β-Si3N4(0001) with 6.0 OH/nm² and 6.0 NH/nm², reaction O-H* + Ru(chd)(CO)3 → O-Ru(CO)3(chd·H)* (Ru(chd)(CO)3 = tricarbonyl(1,3-cyclohexadiene)ruthenium), 1.50 nm² supercell by ωB97M-V//r2SCAN+rVV10 (remark: r2SCAN+rVV10 missed its lab check on barriers; a lower path may exist; the slab has a lower form) => activation barrier relative to the adsorbed state 1.23 eV, transition-state level, with the zero of energy at the separated reactants 0.51 eV
adsorbed MoCl5 + adsorbed Si → adsorbed MoCl4 + adsorbed SiCl on Si-terminated tetragonal MoSi2(112) by harmonic transition-state theory on optB88-vdW//rev-vdW-DF2 (remark: the same calculation in rev-vdW-DF2 missed its lab check on barriers; the surface itself rearranges; a lower path, on which other bonds change too, may exist; further bonds break past the saddle) => 200 °C forward rate constant per site at unit coverages, log10(k/s⁻¹) 5.2, 300 °C forward rate constant per site at unit coverages, log10(k/s⁻¹) 6.6, 400 °C forward rate constant per site at unit coverages, log10(k/s⁻¹) 7.6, log10 of the reverse rate constant in s⁻¹ at 300 °C, per site at unit coverages 5.9
free pair of neutral arsenic and xenon atoms, lowest-energy state found, ratio of the interatomic potential to the unscreened nuclear repulsion by scalar-relativistic r2SCAN (remark: not checked against measurements) => V(r)/[Z₁Z₂e²/(4πε₀r)] at a separation of 0.7 Å 0.0238, V(r)/[Z₁Z₂e²/(4πε₀r)] at a separation of 0.8 Å 0.0166, V(r)/[Z₁Z₂e²/(4πε₀r)] at a separation of 0.9 Å 0.0116, V(r)/[Z₁Z₂e²/(4πε₀r)] at a separation of 1 Å 0.00836, V(r)/[Z₁Z₂e²/(4πε₀r)] at a separation of 1.1 Å 0.00616, V(r)/[Z₁Z₂e²/(4πε₀r)] at a separation of 1.2 Å 0.00460
NH_S in free-standing monolayer 1T-SnS2 by r2SCAN+rVV10 (remark: such values missed their lab check) => (2+/0) transition level above the valence band -0.38 eV, (2+/0) transition level below the conduction band 2.33 eV, CTL (+2/0) w.r.t. vacuum -7.49 eV
SiCH2CHCH2 adsorbed at the Si-terminated (011) face of MnP-structured RhSi, with axes b < a < c by RPBE//rev-vdW-DF2 (remark: the same calculation in rev-vdW-DF2 missed its lab check) => formation energy referenced to gas-phase CH4, SiH4 and H2 2.65 eV
the gas-phase reaction Ir(Me-amd)(CO)2 → Ir(CO)2 + Me-amd, Me-amd: N,N'-dimethylacetamidinate by RPBE//PBE0-D3(BJ) (remark: not checked against measurements; spin-orbit coupling is treated only roughly) => ΔH_r(T = 298 K) 356.9 kJ mol⁻¹
Te on S's site in free-standing monolayer 1T-ZrS2 by dielectric-dependent range-separated hybrid r2SCAN (remark: such values missed their lab check) => (2+/0) transition level above the valence band 0.68 eV, (2+/0) transition level below the conduction band 2.18 eV, CTL (+2/0) w.r.t. vacuum -6.82 eV
formation of Si(CH3)2(OC(CF3)(CHC(CF3)(O)))* and CH3* from Si(CH3)3(OC(CF3)(CHC(CF3)(O)))* on the Ru(0001) slab by r2SCAN+rVV10//rev-vdW-DF2 (remark: the same calculation in rev-vdW-DF2 missed its lab check) => activation energy (E_a) relative to the adsorbed reactant state 0.89 eV, apparent activation energy relative to the gas-phase reactant -2.64 eV